Cs2F6NiZn in R-3m
functional: r²SCAN+U
m*_DOS (electrons): 9.7 m_e
effective density of states for electrons at T = 300 K: 7.6e+20 cm^-3
gap to the next-higher conduction band in the same spin channel: 0.04 eV
effective mass of holes: 6.2 m_e
density of states effective mass of holes: 6.2 m_e
effective density of states in the valence band at 300 K: 3.9e+20 cm^-3

Li2RhPtCd2In2 in P-4m2
functional: DFT (r2SCAN)
ρλ along the worst axis: 11.4 ×10⁻¹⁶ Ω m²

NaNbSe4Tl2 in I-4
functional: r²SCAN+rVV10
E above hull: 77 meV per atom
cohesive energy per atom: 3.69 eV per atom
theoretical density: 5.53 g cm⁻³
formation enthalpy with spin-orbit coupling: -0.724 eV per atom

O9Sc2Ti4 in Cc
functional: r²SCAN+U
splitting between the top valence band and the next same-spin band: 0.00 eV

PSScSe3 in P-1
functional: r²SCAN + spin-orbit coupling
spin splitting of the valence band: 0.00 meV
linear spin-splitting coefficient for holes: 0.00 eV Å
conduction-band spin splitting: 0.00 meV
conduction band spin splitting parameter αc: 0.00 eV Å

Ag2GaLa8 in C2/m
functional: DFT (r2SCAN)
average Bader charge of La: 0.69 e
average Bader charge of Ag: -1.81 e
average Bader charge of Ga: -1.88 e

CScSi2Y3 in Immm
functional: DFT (r2SCAN)
σ_abs/V for a small spherical nanoparticle in water at λ = 400–700 nm: 16 μm²/μm³
σ_abs/V for a small spherical nanoparticle in water at λ = 700–1350 nm: 4.6 μm²/μm³

Sc3Te6Y in P2_1/m
functional: r²SCAN+rVV10
E above hull: 42 meV per atom
cohesive energy per atom: 4.66 eV per atom
theoretical density: 5.67 g cm⁻³
formation enthalpy with spin-orbit coupling: -1.452 eV per atom

MgGa2Al2 in C2/c
functional: DFT (r2SCAN)
distance between the nearest gallium and aluminum atoms: 2.72 angstrom
distance between the nearest magnesium and gallium atoms: 2.84 angstrom

AlS4ThTl in P2_1/m
functional: r²SCAN + spin-orbit coupling
spin splitting of the valence band: 0.00 meV
linear spin-splitting coefficient for holes: 0.00 eV Å
conduction-band spin splitting: 0.00 meV
conduction band spin splitting parameter αc: 0.00 eV Å

CeIr3B2 in P6/mmm
functional: DFT (r2SCAN)
net spin moment: 0.14 μB per atom

Ba4Cr2US9 in P321
functional: r²SCAN+rVV10
m*_DOS (electrons): 9.1 m_e
effective density of states for electrons at T = 300 K: 6.9e+20 cm^-3
gap to the next-higher conduction band in the same spin channel: 0.20 eV
density of states effective mass of holes: 7.9 m_e
effective density of states in the valence band at 300 K: 5.6e+20 cm^-3
splitting between the top valence band and the next same-spin band: 0.00 eV